First-principles data

The band of the antisymmetric C-H stretch of CH3 bonded to C (mixed with the antisymmetric C-H stretch of CH3 bonded to N; 8 modes per cell) at the reacting site after the step Hf(NEtMe)4 → Hf(NEtMe)3* + NEtMe* on unpassivated Si(100) reconstructed into asymmetric dimers with p(2×2) periodicity (cell covering 1.2 square nanometres) was studied in rev-vdW-DF2 (remark: not checked against measurements; the product may have lower forms), where its infrared intensity (per cell, field normal to the surface) equals 28 km/mol. Within HSE06 (relaxed in HSE06), O_i defect in amorphous In-Ga oxide, cation ratio In:Ga = 3:1 (EF = E_CBM, μ = ½E(O2)) (remark: a learned potential made the glass; not checked against measurements, and a related check on crystals missed) is found to have a standard deviation over sites of the formation energy (charge 0) of 0.14 eV, a standard deviation over sites of the formation energy (charge -1) of 0.23 eV and a standard deviation over sites of the formation energy (charge -2) of 0.31 eV. non-polar orthorhombic (Pbcn) HfO2 with Ce on 6.25% of the cation sites (clamped to the polar phase's (001) plane at +2% biaxial strain, in its own lowest orientation, one quasi-random Hf30Ce2O64 cell) was studied in DFT (PBEsol) (remark: not checked against measurements), where its energy relative to the polar Pca21 film equals 111.4 meV per formula unit. CH3CCHCCH2* → CH2CCHCCH2* + H* on Al/Ni-terminated NiAl(110) was studied in rev-vdW-DF2 (remark: this method missed its lab check), where its activation barrier from the adsorbed reactant equals 0.70 eV.